Simulation summary

| Crystal | Symmetry | Functional | Result |
|---|---|---|---|
| Ag3Cr3TiS8 | Cm | r2SCAN | n(S 3p) per atom summed over filled states 4.7; DOS-weighted average of E − E_VBM over occupied S 3p states -3.20 eV |
| KMgUBr6 | P-31c | r2SCAN+U | ΔH_f -1.81 eV atom⁻¹ |
| Ti2MnRh2CuAl2 | P-4m2 | r2SCAN | R at λ = 450 nm 54 %; R at λ = 550 nm 55 %; R at λ = 633 nm 54 %; R at λ = 650 nm 53 % |
| AgGa2VO6 | C2/c | r2SCAN | n(V 3d) per atom summed over filled states 2.9; DOS-weighted average of E − E_VBM over occupied V 3d states -4.23 eV; n(O 2p) per atom summed over filled states 4.9; DOS-weighted average of E − E_VBM over occupied O 2p states -3.04 eV |